Calculated properties

r²SCAN run on Ru(0001), with a full layer of H in fcc hollows, recoil ejection of Ru from the surface, kick along the outward normal to the Ru atom, which has 9 Ru-Ru and 3 Ru-H bonds to the surface and lies 1.04 Å below the highest atom, 1.01 nm² cell at 0 K finished: mean length of its Ru-Ru bonds to the surface (before the kick) = 2.67 Å, mean length of its Ru-H bonds to the surface (before the kick) = 1.87 Å, Bader charge of the kicked Ru (before the kick) = 0.18 e, mean Bader charge of the H bonded to it (before the kick) = -0.21 e, mean Bader charge of the Ru bonded to it (before the kick) = 0.13 e
PBE0-D3(BJ)/SMD//B3LYP-D4 with no outer waters run on aqueous reaction [Fe(C6H4O2)2(H2O)2]⁻ + C6H4O2²⁻ → [Fe(C6H4O2)3]³⁻ + 2 H2O, ligand, in any protonation state: catecholate (remark: the same calculation in ωB97M-V/SMD missed its lab check; the method's mean absolute error on like measurements is 10.0 log units) finished: log10 of the binding constant at 25 °C = 19.1
r²SCAN run on amorphous In-Ga-Zn oxide (In:Ga:Zn = 3:2:1), O atom (bonded to 3 In; 2.31 Å from the defect) at interstitial H (charge -1; as a hydroxyl; nearest metals Ga at 2.6 Å, In at 2.7 Å, In at 2.8 Å, In at 3.0 Å and In at 3.4 Å) (remark: not checked against measurements; a learned potential made the glass; it may ionize in a larger cell; metals trap two of the electrons, and in HSE06 such forms are almost never as stable as charge +1; without the cell's charged background, about 0.2 eV higher per unit of positive charge; with the core hole its sign may differ) finished: initial-state O 1s binding-energy shift (relative to its element's mean in the defect-free film) = -0.36 eV, initial-state O 1s binding-energy shift (relative to the same atom without the defect) = -0.24 eV
r2SCAN ΔSCF run on amorphous In-Zn-O with In:Zn = 2:1, In atom (neighbours O at 2.16, 2.23, 2.23, 2.27 and 2.31 Å; H at 1.86 Å; nearest metal Zn at 3.19 Å; 1.86 Å from the defect) at an O vacancy holding two H (charge +2; as one H on metal and a hydroxyl; the missing O was bonded to 2 In and 2 Zn; nearest metals Zn at 2.2 Å, In at 2.2 Å, Zn at 2.3 Å, In at 2.6 Å and In at 2.9 Å) (remark: not checked against measurements; a learned potential made the glass; includes a lasting rearrangement of the glass; without the cell's charged background, about 0.2 eV higher per unit of positive charge) finished: core-level In 3d binding-energy shift (relative to its element's mean in the defect-free film) = -0.15 eV
HSE06 run on diamond cubic Si in Fd-3m, Se on Si's site next to interstitial Ni, charge +1, spin 1/2, about Cs symmetry, nucleus: Si with 4 Si at 2.35 to 2.36 Å, 9.17 Å from the atom with the most spin (remark: probably depends on the cell's size) finished: net spin on the atom (in its Voronoi cell) = 0.009 electrons, net s spin on the atom (in its PAW sphere) = 0.002 electrons, net p spin on the atom (in its PAW sphere) = 0.003 electrons
r²SCAN run on WC in P-6m2, WC-type structure, in shear on (0001) along [2-1-10], other stresses relaxed (remark: past the first instability in r2SCAN) finished: shortest W-C distance (among the unstrained crystal's neighbours, at the highest stress) = 2.06 Å, longest W-C distance (among the unstrained crystal's neighbours, at the highest stress) = 2.51 Å
HSE06 run on sapphire (Al2O3), substitutional Si impurity at the Al site adjacent to a substitutional Ca impurity at the Al site, charge +1, spin 1/2, about C1 symmetry, nucleus: O with 4 Al at 1.84 to 1.98 Å, 2.8 Å from the atom with the most spin finished: principal ¹⁷O hyperfine value (smallest in size) = 0.75 MHz, principal ¹⁷O hyperfine value (middle in size) = 0.80 MHz, principal ¹⁷O hyperfine value (largest in size) = -11.8 MHz, core-polarization part of the isotropic ¹⁷O hyperfine coupling = 3.29 MHz
LDA run on polar orthorhombic (Pca21) Hf0.5Zr0.5O2 with Ca on 6.25% of the cation sites and compensating vacancies on 3.12% of the O sites, (001) film at -2% biaxial strain, one quasi-random Hf15Zr15Ca2O62 cell, uniform polarization reversal with the polar and spacer layers swapping roles (remark: not checked against measurements) finished: switching barrier = 58.8 meV per formula unit, energy of the reversed state relative to the start, with the dopants left in place = 57.5 meV per formula unit, spontaneous polarization (half the charge switched along c) = 50.1 μC/cm²
BEEF-vdW on rev-vdW-DF2 geometries run on pristine (100) facet of Cu, ordered monolayer of the thiol C6H5F9S (R-SH → RS* + ½ H2, R = 1H,1H,2H,2H-perfluorohexyl), 3.16 molecules per nm², 1 per cell (remark: not checked against measurements) finished: work function of the uncoated surface = 4.73 eV
r²SCAN run on zinc-blende GaAs, substitutional Hf impurity at the Ga site, neutral, 1 unpaired electron finished: distance from Hf to As (the 4 nearest As) = 2.57 Å
r2SCAN+rVV10//rev-vdW-DF2 run on tmeda adsorbed on Si-terminated NiSi2(111) precovered with 15.6 Ni per nm², 1.15 nm² cell, tmeda: tetramethylethylenediamine (remark: the same calculation in rev-vdW-DF2 missed its lab check on clean surfaces) finished: adsorption energy (negative if bound) = -2.59 eV, change in adsorption energy from the clean surface (positive if weaker) = -0.86 eV
a mean-field microkinetic model on rev-vdW-DF2 (worse than guessing on published processes) run on Ir(acac)(CO)2/purge/O3/purge/H2/purge sequence for thermal ALD of Ir on Ir(100), doses: 10 Pa for 2 s then 100 Pa for 10 s then 100 Pa for 10 s, with 5 s purges, acac: acetylacetonate (remark: this model missed its lab check; the model has no sink for the precursor's carbon, so any that stays limits growth; self-limited growth) finished: net Ir growth per cycle (100 °C) = 1.7 atoms/nm², net Ir growth per cycle (200 °C) = 2.6 atoms/nm², net Ir growth per cycle (300 °C) = 2.3 atoms/nm²
r²SCAN run on P in place of Si at the MoSi2(110) (tetragonal) / TiN(111) (Ti-terminated) coincidence interface, one solute atom per 0.71 nm², matched at 4:9 surface cells, rotated by 0.1°, TiN strained by 0.9% and 0.6% (remark: not checked against measurements; an idealized interface, with no sites tried inside the TiN; the conductor would break within itself first) finished: free-surface segregation energy from a substitutional site in bulk MoSi2 (negative if bound) (solute on the MoSi2 fracture surface) = -0.38 eV
HSE06 run on 4H-SiC, Si-on-C antisite adjacent to a substitutional Mg impurity at the Si site, 4H polytype, charge +1, spin 1/2, on the hexagonal site of Si and the quasi-cubic site of C, about Cs symmetry, nucleus: C with 3 Si at 1.87 to 1.99 Å and 1 Mg at 2.14 Å, 2.33 Å from the atom with the most spin, mean of 2 alike (remark: this charge is never the stable one) finished: principal ¹³C hyperfine value (smallest in size) = 31.7 MHz, principal ¹³C hyperfine value (middle in size) = 31.9 MHz, principal ¹³C hyperfine value (largest in size) = 52.6 MHz, core-polarization part of the isotropic ¹³C hyperfine coupling = -7.36 MHz
PBEsol run on hydroxylated (101) face of α-cristobalite SiO2 with 4.9 OH nm⁻² present as single silanols, band of the scissor of CH2 bonded to C and N (mixed with the antisymmetric deformation of CH3 bonded to C; one mode per cell) at the reacting site before the step O-Hf(NEtMe)(OH)2* + H2O → O-Hf(OH)3* + HNEtMe (earlier: Hf(NEtMe)4 binds at O-H and loses NEtMe as HNEtMe, then H2O replaces the grafted group's NEtMe with OH, releasing HNEtMe (twice)), 1.6 nm² cell (remark: not checked against measurements; rough, from few k-points) finished: infrared intensity (per cell, summed over both in-plane directions) = 2.9 km/mol
r2SCAN + Landauer transport run on copper at the symmetric [1-10] tilt boundary Σ3 (112) of fcc rhodium, substituting for Rh, 5.65 solute atoms per nm² (remark: this method missed its lab check on pure metals' clean boundaries; may not be converged) finished: specific resistance added to the clean boundary's = 0.085 fΩ m², specific resistance = 0.453 fΩ m², mean electron reflection probability = 51.2 %, Landauer conductance per area = 1.130 ×10¹⁵ S/m²
r2SCAN on r2SCAN+rVV10 geometries run on pristine palladium (111) substrate, Cl atom (in Cl3Si; bonded to Si; one of 2 alike) of reacted SiCl4 (split into Cl3Si (on Pd) and Cl (on Pd)), coverage 0.95 per nm² (remark: other products may be lower) finished: Bader charge of Cl (ground state) = -0.69 e, Bader charge of Cl (with the core hole, counting its charge) = -0.05 e, adsorbate's gain of Bader electrons with the core hole (which overstates the charge transfer) = 0.61
ωB97M-V//r2SCAN+rVV10 run on trisilylamine adsorbed on Ge(100)-(2×1), with one OH and one H on each dimer, and every OH on the same side of the row, coverage 0.78 per nm², reacted: split into Si3NOH9 (with OH from the surface, unbound) and H (on Ge), 1 Si-H bond opened (remark: not checked against measurements; other products may be lower) finished: reactive adsorption energy from the gas (negative if exothermic) = -1.76 eV
PBEsol on r2SCAN+rVV10 geometries run on a free-standing (0001) film of 6 cation layers cut from wurtzite (P63mc) ZnO, 2×2 cell, with 1 × (NH2⁻ added on the positive face and H⁺ added on the negative face) per 36 Å² cell (remark: not checked against measurements; unsure, as the film's gap is nearly or fully closed in r2SCAN+rVV10; includes the effect of the field from its faces' net charge) finished: excess energy per surface area (mean of both faces, relative to the crystal and free NH3 at 0 K) = 0.968 J/m², energy relative to the bulk wurtzite (P63mc) phase and free NH3 at 0 K = 182.0 meV per cation
r²SCAN run on interfacial P at coincident Cu(111)/w-AlN(0001) (Al-terminated), substituting on the most open Cu site, one solute atom per 0.72 nm², matched at 13:9 surface cells, rotated by 13.9°, AlN strained by -2.2% and -2.2% (remark: not checked against measurements; an idealized interface, with no sites tried inside the AlN) finished: segregation energy from a substitutional site in bulk Cu (negative if bound) = -0.34 eV
ωB97X-D3(BJ) run on intermediate of the gas-phase protolysis Ti(N(CH3)2)3Cp + HI → Ti(N(CH3)2)2CpI + HN(CH3)2, singlet, whose only reacting bonds are the old Ti-N and the new H-N finished: entropy at 298 K and 1 bar relative to the separated reactants = -164.7 J/(mol K), total Hirshfeld charge on the first reactant's atoms = 0.52 e
r²SCAN run on amorphous In-Ga-O with In:Ga = 2:1, Ga atom (bonded to 5 O; 3.84 Å from the defect) at an O vacancy (charge +2; the missing O was bonded to 2 In and 2 Ga; nearest metals In at 1.8 Å, Ga at 2.1 Å, In at 2.2 Å, Ga at 2.6 Å and Ga at 3.4 Å) (remark: such values missed their lab check; a learned potential made the glass; includes a lasting rearrangement of the glass) finished: quadrupole coupling C_Q of ⁷¹Ga = -16.3 MHz, field-gradient asymmetry η = 0.82
r²SCAN run on HfZrO4 in Pc, H in an interstitial position adjacent to a substitutional W impurity at the Hf site, net spin 0 μB at charge +3 and 1 μB at charge +2 (remark: the pair isn't bound at some charges; this method missed its lab check) finished: transition level above valence band (+3/+2) = 2.29 eV, transition level below conduction band (+3/+2) = 2.18 eV
HSE06 run on h-BN, substitutional Si impurity at the B site adjacent to a substitutional Mg impurity at the B site, at the measured lattice, charge +1, spin 1/2, about C1 symmetry, nucleus: N with 3 B at 1.43 to 1.45 Å, 2.39 Å from the atom with the most spin finished: principal ¹⁴N hyperfine value (smallest in size) = 5.71 MHz, principal ¹⁴N hyperfine value (middle in size) = 5.93 MHz, principal ¹⁴N hyperfine value (largest in size) = 13.9 MHz, core-polarization part of the isotropic ¹⁴N hyperfine coupling = -2.44 MHz
rev-vdW-DF2 run on pristine Mo(110) slab, band of the in-plane vibration of H bonded to three Mo (mixed with the up-and-down vibration of H bonded to three Mo; the higher in wavenumber of 2 such; one mode per cell) at the reacting site before the step C5H5* + H* → CpH (earlier: CpH dissociates at a bond to H), 1.1 nm² cell (remark: such values missed their lab check in r2SCAN+rVV10) finished: harmonic wavenumber = 821 cm-1
HISS + one-dimensional multiphonon theory with HSE06 coupling run on monoclinic HfO2 in P2_1/c, substitutional Si impurity at the Hf site adjacent to a substitutional Nb impurity at the Hf site, net spin 1 μB at charge +2 and 0 μB at charge +1 (remark: the same atoms are lower as another defect; the host also self-traps holes; such values missed their lab check badly, and real capture can be far faster) finished: direct multiphonon capture cross-section at 300 K (hole capture at charge +1) = 3e-18 cm²
HSE06 run on V_O with added N near the a-SiO2/a-InGaZnO4 interface (model 2), 1.2 Å into the amorphous InGaZnO4 from interface 1 (remark: one site in one model; the defect moves or rebonds away from this site; its depth differs with its charge) finished: net spin moment (charge state +4) = 1 μB, length of the N atom's shortest bond, to O (charge state +4) = 1.321 Å, intrinsic atomic orbital (IAO) charge of the N atom (charge state +4) = -0.02 e, largest Hirshfeld spin of one atom, on N (charge state +4) = 0.53 μB
transition-state theory on r2SCAN+rVV10 with PBEsol's prefactor run on B adatom on W(211) (remark: this method missed its lab check on barriers; the saddle lies beneath the surface; the program warned about an electronic state; the slab's magnetism may be an artefact; the prefactor is assumed, and may be tenfold off) finished: rate per path of hopping in the second easiest direction (25 °C) = 1.4e-15 s⁻¹, rate per path of hopping in the second easiest direction (100 °C) = 5.6e-10 s⁻¹, rate per path of hopping in the second easiest direction (250 °C) = 0.0014 s⁻¹, rate per path of hopping in the second easiest direction (400 °C) = 5.2 s⁻¹
r2SCAN+rVV10 run on hydroxylated cubic bixbyite In2O3(111) with 3.4 bridging OH groups per nm², reaction O-SnI3* + H2O → O-SnI2(OH)* + HI (co-reactant's ligand exchange; following O-H* + SnI4 → O-SnI3* + HI; the grafted Sn is bonded to one O and one OH of the surface), 1.78 nm² cell (remark: this method missed its lab check on barriers; a higher saddle may lie on the way; a lower path may exist; the barrier may be largely the molecule's release from another site) finished: activation barrier (from the adsorbed state) = 1.59 eV, transition-state energy (relative to the separated reactants) = 0.48 eV, reverse barrier (from the adsorbed products) = 0.21 eV, overall barrier (largest rise from any state to a later one, desorption included) = 1.86 eV
RPBE//rev-vdW-DF2 run on atomic I adsorbate on the Al termination of Al3Ta(110) after preadsorption of C to an areal density of 9.3 atoms/nm², 1.4 nm² cell (remark: the same calculation in rev-vdW-DF2 missed its lab check on clean surfaces; the surface itself rearranges; the layer has a lower arrangement that the search missed; the search may have missed a lower arrangement of the layer; may include a further rebuilding of the surface) finished: adsorption energy (negative if bound) = -3.19 eV
r2SCAN with HSE06 band edges run on WO3 in P2_1/c, Pd in an interstitial position, in the growth that favours it most, with chemical potentials relative to the elements of 0 eV for Pd (remark: a lower state may be missing; not checked against measurements) finished: formation energy with Fermi level at valence band top (charge +4) = -6.40 eV, formation energy with Fermi level at valence band top (charge +3) = -4.67 eV, formation energy with Fermi level at valence band top (charge +2) = -2.76 eV, formation energy with Fermi level at valence band top (charge +1) = -0.45 eV, formation energy with Fermi level at valence band top (charge -2) = 8.88 eV
optB88-vdW//rev-vdW-DF2 run on *CHCHCCHCH2CHC + *O → *CCHCH2CHCCHC + *OH on Pt(111) (remark: not checked against measurements) finished: reaction energy (each species adsorbed separately) = 0.29 eV